Q: What does r2SCAN give for hafnium(III) nitride (space group P6₃/mmc, hexagonal)?
A: The DOS near E_F (about ±0.2 eV) is 0.240 states/eV per atom.

Task: estimate the LDA result for Hf1 N2 V1 (space group P6̄m2, hexagonal).
Answer: DOS near E_F (about ±0.2 eV) 0.418 states/eV per atom

Q: What does PBEsol give for Mn1 O4 Os1 (space group Cmmm, orthorhombic)?
A: The DOS near E_F (about ±0.2 eV) is 0.519 states/eV per atom, the spin polarisation near the Fermi level is -5.43 % and the maximum local spin moment is 2.303 μ_B.

Q: What does rev-vdW-DF2 give for Ga2 Ge1 Te4 (space group R3̄m, rhombohedral) (1.5 GPa)?
A: The DOS near E_F (about ±0.2 eV) is 0.553 states/eV per atom.